chromium vanadium nitride Cr3VN4 in P-6m2 | PBE | formation energy: -0.67 eV per atom
dysprosium copper germanide DyCu2Ge2 in I4/mmm | PBE | formation energy: -0.50 eV per atom
Nb9O18I10 in P-1 | r2SCAN+rVV10 | formation energy: -2.16 eV per atom
barium vanadium oxide Ba3VO5 in I4/mcm | r2SCAN+U | formation energy: -2.94 eV per atom